Calculated properties

crystal & space group & case & expt. & functional & remark & result \\
\hline
P_Se in a puckered SnSe single layer without substrate & - & - & - & hybrid DFT (HSE06) & a shallow level, mostly set by the cell's size; depends on the cell's size; such values missed their lab check & (0/-) acceptor level above the valence band 0.33 eV; (0/-) acceptor level below the conduction band 1.27 eV; ε(0/-1) vs. vacuum -4.45 eV \\
In3AlAs4 & P-43m, No. 215 & Cu atom occupying an In lattice site, an ordered alloy & - & hybrid DFT (HSE06) & spin-orbit coupling matters here, and is left out; less sure for a partly filled d or f shell; this method missed its lab check & (-/2-) double acceptor level above the valence band 0.67 eV; (-/2-) double acceptor level below the conduction band 0.37 eV \\
a vacancy on an inner site of S in free-standing monolayer TiS3 & - & - & - & r²SCAN+rVV10 with spin–orbit coupling & a shallow level, mostly set by the cell's size; depends on the cell's size; the same atoms are lower as another defect; such values missed their lab check & (+/0) donor level above the valence band 0.25 eV; (+/0) donor level below the conduction band 0.27 eV; ε(+1/0) vs. vacuum -5.34 eV \\
4H-carborundum & - & Ti atom occupying a C lattice site, on the 2b site with 4 Si neighbours at a mean 1.88 Å & - & hybrid DFT (HSE06) & less sure for a partly filled d or f shell; a charge may not be stable; the host's gap may be too narrow; this method missed its lab check & (3+/2+) triple donor level above the valence band 0.16 eV; (3+/2+) triple donor level below the conduction band 2.98 eV \\
hafnium(IV) oxide (HfO2) & P4_2/nmc, No. 137 & Ti interstitial & - & DD-RSH-CAM & a lower state may be missing; less sure for a partly filled d or f shell; this method missed its lab check & (4+/3+) transition level above the valence band 3.93 eV; (4+/3+) transition level below the conduction band 3.39 eV; (3+/2+) triple donor level above the valence band 4.40 eV; (3+/2+) triple donor level below the conduction band 2.92 eV; (2+/+) double donor level above the valence band 5.29 eV; (2+/+) double donor level below the conduction band 2.02 eV \\
c-boron nitride & - & N-on-B antisite defect, in its lowest form at each charge & - & hybrid DFT (HSE06) & not checked against measurements & (+/0) donor level above the valence band 2.82 eV; dε(+1/0)/dP, referenced to the VBM 3 meV/GPa; ∂(E_CBM − ε(+1/0))/∂P 1 meV/GPa \\
missing W atom in an unsupported single layer of 2H-WS2 under an in-plane biaxial tensile strain of 2% & - & - & - & hybrid DFT (HSE06) & such values missed their lab check & (+/0) donor level above the valence band -0.24 eV; (+/0) donor level below the conduction band 2.12 eV; ε(+1/0) vs. vacuum -6.27 eV; (0/-) acceptor level above the valence band 1.06 eV; (0/-) acceptor level below the conduction band 0.82 eV; ε(0/-1) vs. vacuum -4.97 eV \\
wurtzite GaN & P63mc & interstitial Ru, net spin 0 μB at charge +2 and 1 μB at charge +1 & - & HISS & one charge is never the lowest (negative U); this method missed its lab check & (2+/+) double donor level above the valence band 2.97 eV; (2+/+) double donor level below the conduction band 1.09 eV \\
anatase titanium(IV) oxide & I4_1/amd, No. 141 & Cu atom occupying a Ti lattice site & - & r²SCAN with HSE06 band edges & less sure for a partly filled d or f shell; the host's gap is unsure; this method missed its lab check & (3+/2+) triple donor level above the valence band 0.56 eV; (3+/2+) triple donor level below the conduction band 3.08 eV; (-/2-) double acceptor level above the valence band 1.98 eV; (-/2-) double acceptor level below the conduction band 1.65 eV \\
in-plane V_S–V_S complex in freestanding single-layer 2H-MoS2 & - & - & - & r²SCAN+rVV10 with spin–orbit coupling & such values missed their lab check & (0/-) acceptor level above the valence band 1.40 eV; (0/-) acceptor level below the conduction band 0.33 eV; ε(0/-1) vs. vacuum -4.72 eV; (-/2-) double acceptor level above the valence band 2.31 eV; (-/2-) double acceptor level below the conduction band -0.58 eV; ε(-1/-2) vs. vacuum -3.81 eV \\
Sn-substitutional In in freestanding ML 1T-SnSe2 & - & - & - & r²SCAN+rVV10 with spin–orbit coupling & such values missed their lab check & (2+/+) double donor level above the valence band -0.58 eV; (2+/+) double donor level below the conduction band 1.66 eV; ε(+2/+1) vs. vacuum -6.88 eV; (+/-) transition level above the valence band 0.25 eV; (+/-) transition level below the conduction band 0.82 eV; ε(+1/-1) vs. vacuum -6.04 eV \\
elemental silicon-I & - & Ag substitutional, in its lowest form at each charge & Si (Fd-3m): defect level above the valence band = 0.33 eV (for Ag, donor, defect configuration uncertain, Hall effect or DLTS) & DFT (r2SCAN) & the spin is unsure & (+/0) donor level above the valence band 0.14 eV; dε(+1/0)/dP, referenced to the VBM -1 meV/GPa; ∂(E_CBM − ε(+1/0))/∂P -17 meV/GPa \\
monoclinic zirconium(IV) oxide & - & W interstitial & - & hybrid DFT (HSE06) & a lower state may be missing; spin-orbit coupling matters here, and is left out; less sure for a partly filled d or f shell; the host's gap may be too narrow; this method missed its lab check & (3+/2+) triple donor level above the valence band 3.21 eV; (3+/2+) triple donor level below the conduction band 2.05 eV; (2+/+) double donor level above the valence band 3.80 eV; (2+/+) double donor level below the conduction band 1.46 eV; (+/0) donor level above the valence band 4.28 eV; (+/0) donor level below the conduction band 0.98 eV \\
a vacancy of Se in free-standing monolayer GaSe & - & - & - & r²SCAN+rVV10 & such values missed their lab check & (2+/+) double donor level above the valence band -0.34 eV; (2+/+) double donor level below the conduction band 2.93 eV; ε(+2/+1) vs. vacuum -6.42 eV; (+/0) donor level above the valence band 0.09 eV; (+/0) donor level below the conduction band 2.50 eV; ε(+1/0) vs. vacuum -5.99 eV \\
periclase (magnesium monoxide) & - & Na atom occupying a Mg lattice site, in its lowest form at each charge & - & DD-r²SCAN & not checked against measurements & (0/-) acceptor level above the valence band 1.29 eV; dε(0/-1)/dP, referenced to the VBM -4 meV/GPa; ∂(E_CBM − ε(0/-1))/∂P 69 meV/GPa \\
boron atom replacing indium in a free-standing InSe monolayer & - & - & - & dielectric-dependent range-separated hybrid r²SCAN & the defect holds the carrier little better than the perfect sheet does; a charge is only barely stable; such values missed their lab check & (2+/+) double donor level above the valence band 0.27 eV; (2+/+) double donor level below the conduction band 2.91 eV; ε(+2/+1) vs. vacuum -6.68 eV \\
theta-Al2O3 & C2/m & vacancy of O next to a vacancy of O, in its lowest form at each charge & - & DD-r²SCAN & its two charges lie on unlike sites or axes; not checked against measurements & (0/-) acceptor level above the valence band 7.67 eV; dε(0/-1)/dP, referenced to the VBM 16 meV/GPa; ∂(E_CBM − ε(0/-1))/∂P 30 meV/GPa \\
rhombohedral LaAlO3 & R-3c & vacancy of La, in its lowest form at each charge & - & DD-r²SCAN & not checked against measurements & (-/2-) double acceptor level above the valence band 1.11 eV \\
hafnium zirconate (HfZrO4) & P-1, No. 2 & Si atom occupying a Hf lattice site, an ordered alloy & - & G0W0 from r²SCAN + r²SCAN relaxation energies & the carriers may be the host's own; a charge may not be stable; the host's gap may be too narrow; the carriers probably lie mostly on the host's atoms; not converged with the cell's size; not checked against measurements & (4+/3+) transition level above the valence band 0.76 eV \\
β-trisilicon tetranitride & - & nitrogen–silicon divacancy, on the N site with 3 Si neighbours at a mean 1.74 Å, net spin 0 μB at charge -1 and 1 μB at charge -2, in a metastable form at charge -2 & - & hybrid DFT (HSE06) & one charge is never the lowest (negative U) & (-/2-) double acceptor level above the valence band 2.70 eV; (-/2-) double acceptor level below the conduction band 3.06 eV \\
hexagonal La2O3 & P-3m1 & interstitial O next to interstitial O, in its lowest form at each charge & - & DFT (r2SCAN) & not checked against measurements & (2-/4-) transition level above the valence band 1.25 eV; dε(-2/-4)/dP, referenced to the VBM 24 meV/GPa; ∂(E_CBM − ε(-2/-4))/∂P -22 meV/GPa \\
Ni substituting for Se in free-standing monolayer 2H-WSe2 & - & - & - & r²SCAN+rVV10 with spin–orbit coupling & such values missed their lab check & (0/-) acceptor level above the valence band 1.35 eV; (0/-) acceptor level below the conduction band 0.06 eV; ε(0/-1) vs. vacuum -3.74 eV \\
β-Ga2O3 & C2/m & Ba on Ga's site, on the 4i site with 4 O neighbours at a mean 1.85 Å & - & r²SCAN with HSE06 band edges + a polaron self-interaction correction & the host's gap may be too narrow; the carriers probably lie mostly on the host's atoms; this method missed its lab check & (2+/0) transition level above the valence band 1.52 eV; (2+/0) transition level below the conduction band 2.67 eV; (0/-) acceptor level above the valence band 1.80 eV; (0/-) acceptor level below the conduction band 2.40 eV \\
interstitial Al in a-SiN:H with 20 at.% H & - & mean over cells' lowest sites & - & r²SCAN+rVV10 on r²SCAN geometries & not checked against measurements; the glass is a bond-switching model; the guest binds to a flaw of the glass in some cells & (3+/+) transition level above the valence band 0.41 eV \\
bixbyite In2O3 & Ia-3 & vacancy of O next to interstitial H, net spin 1 μB at charge +2 and 0 μB at charge +1, in a metastable form at charge +1 & - & DFT (r2SCAN) & one charge is never the lowest (negative U); the pair isn't bound at some charges; this method missed its lab check & (2+/+) double donor level above the valence band 1.62 eV; (2+/+) double donor level below the conduction band 0.05 eV \\
zinc-blende InP & F-43m & Nb on In's site & - & r²SCAN+rVV10 with HSE06 band edges & less sure for a partly filled d or f shell & (2+/+) double donor level above the valence band 0.33 eV; (2+/+) double donor level below the conduction band 1.09 eV; (+/0) donor level above the valence band 0.66 eV; (+/0) donor level below the conduction band 0.76 eV \\
extra Ga atom in ordinary-density amorphous SiO2 built by bond switching & - & mean over cells' lowest sites & - & r²SCAN+rVV10 on r²SCAN geometries & not checked against measurements; the glass is a bond-switching model & (3+/2+) triple donor level above the valence band 0.12 eV; (2+/+) double donor level above the valence band 0.20 eV; (+/0) donor level above the valence band 4.70 eV \\
I on Te's site in free-standing monolayer 2H-MoTe2 & - & - & - & hybrid DFT (HSE06) & such values missed their lab check & (+/0) donor level above the valence band 0.84 eV; (+/0) donor level below the conduction band 0.73 eV; ε(+1/0) vs. vacuum -4.38 eV; (0/-) acceptor level above the valence band 1.41 eV; (0/-) acceptor level below the conduction band 0.16 eV; ε(0/-1) vs. vacuum -3.81 eV \\
cubic dysprosium sesquioxide & - & Ta interstitial & - & r²SCAN with HSE06 band edges & a lower state may be missing; spin-orbit coupling matters here, and is left out; less sure for a partly filled d or f shell; an unsure finite-size correction; a charge may not be stable; the host's gap may be too narrow & (4+/3+) transition level above the valence band 3.08 eV; (4+/3+) transition level below the conduction band 2.37 eV; (3+/2+) triple donor level above the valence band 3.15 eV; (3+/2+) triple donor level below the conduction band 2.31 eV \\
cubic cadmium monosulfide & F-43m, No. 216 & N interstitial & - & DD-RSH-CAM & a lower state may be missing; a charge may not be stable; this method missed its lab check & (3+/+) transition level above the valence band 0.11 eV; (3+/+) transition level below the conduction band 2.57 eV \\
single Sn vacancy in a freestanding SnO monolayer & - & - & - & hybrid DFT (HSE06) & such values missed their lab check & (-/2-) double acceptor level above the valence band 2.03 eV; (-/2-) double acceptor level below the conduction band 1.96 eV; ε(-1/-2) vs. vacuum -4.07 eV \\
zinc-blende GaAs & F-43m & O on As's site & GaAs (F-43m): defect level below the conduction band = 0.17 eV (for O, donor), defect level below the conduction band = 825 meV (for O, deep acceptor, O on As site (EL-0)) & DD-RSH-CAM & spin-orbit coupling matters here, and is left out; a charge may not be stable; this method missed its lab check & (+/0) donor level above the valence band 0.94 eV; (+/0) donor level below the conduction band 0.63 eV; (0/-) acceptor level above the valence band 0.96 eV; (0/-) acceptor level below the conduction band 0.61 eV \\